| Crystal | Case | Theory | Remark | Initial-state Y 3d core-level binding-energy shift relative to the perfect crystal, averaged over 6 atoms 3.5 Å from the defect center [eV] | Initial-state Y 3d core-level binding-energy shift relative to the perfect crystal, averaged over 3 atoms 4.0 Å from the defect center [eV] |
|---|---|---|---|---|---|
| bixbyite yttrium oxide | Ca replacing Y (Ca_Y), q = -1, Y site (6 × O, 2.28 Å) | r2SCAN | such values missed their lab check, which had only other elements | -0.36 | -0.28 |